Calculated properties

With r²SCAN+rVV10, we obtain for Bi$_{2}$SbS$_{4}$I (C2/m) an effective mass of electrons of 0.21 m0.
With r²SCAN+U+rVV10, we obtain for RuMnCsCl$_{6}$ (P312) an effective mass of electrons of 10.00 m0.
With r²SCAN+rVV10, we obtain for TiCsSbO$_{4}$ (P2$_{1}$/m) an effective mass of electrons of 1.90 m0.
Calculations on dolomite-type BaTiB$_{2}$O$_{6}$ with r²SCAN yield an effective mass of electrons of 2.70 m0.
With r²SCAN+rVV10, we obtain for K$_{2}$GeSe$_{4}$ (P2$_{1}$/c) an effective mass of electrons of 4.20 m0.
Calculations on Nb$_{2}$O$_{14}$S$_{3}$ (Pna2$_{1}$) with r²SCAN yield an effective mass of electrons of 6.10 m0.
Calculations on TcAgLiCl$_{6}$ (P-31c) with r²SCAN yield an effective mass of electrons of 8.00 m0.
Calculations on GaSF (Pnnm) with r²SCAN+rVV10 yield an effective mass of electrons of 0.36 m0.
With r²SCAN+rVV10, we obtain for Na$_{2}$OHF (P2$_{1}$/m) an effective mass of electrons of 0.54 m0.
Calculations on W$_{4}$LaNa$_{5}$O$_{16}$ (I4$_{1}$/a) with r²SCAN yield an effective mass of electrons of 7.00 m0.
With r²SCAN, we obtain for InAuTi (F-43m) an effective mass of electrons of 0.79 m0.
With r²SCAN, we obtain for NpAc$_{3}$O$_{6}$Cl$_{3}$ (P6$_{3}$/m) an effective mass of electrons of 4.50 m0.
With r²SCAN+U, we obtain for VNiZnO$_{4}$ (Imma) an effective mass of electrons of 4.40 m0.
Calculations on Bi₂IrO₆Sr (No. 14) with r²SCAN yield an effective mass of electrons of 7.80 m0.
Calculations on Ca$_{3}$SrBa$_{2}$Te$_{6}$ (C2/m) with r²SCAN+rVV10 yield an effective mass of electrons of 0.37 m0.
With r²SCAN, we obtain for RbAg(SeO4)2 (C2/m) an effective mass of electrons of 2.60 m0.